First-principles data

Cd4Se3Te in P4/mmm / rev-vdW-DF2 / density of states within about 0.2 eV of the Fermi level: 0.316 states/eV per atom
Li2TaNbO6 in R3 / PBEsol0 / calculated band gap: 5.7 eV